[PBEsol] Cu3Sn2Pb (R32, rhombohedral): theoretical energy band gap = 0.00 eV
[PBEsol] Cs2TlCl3 (Immm), +1.5% biaxial strain in the (001) plane: theoretical energy band gap = 3.86 eV
[PBEsol] Sn3Ge2C (I-4m2, tetragonal), under uniaxial strain of +2% in the [001] direction, other dimensions fixed: theoretical energy band gap = 0.00 eV
[SCAN+rVV10] ZrZnAl2 (P4/mmm, tetragonal): theoretical energy band gap = 0.00 eV
[r²SCANh] B3As2Sb (Imm2, orthorhombic), (010)-plane biaxial strain: -2.4%: theoretical energy band gap = 1.08 eV
[HSE06] Zr3TiBi2P2 (P3m1, trigonal): theoretical energy band gap = 0.00 eV
[revTPSS] ZrRuZn (P-62m, hexagonal): theoretical energy band gap = 0.00 eV
[DD-PBE0] CsRb2BiF6 (R3, rhombohedral): theoretical energy band gap = 8.74 eV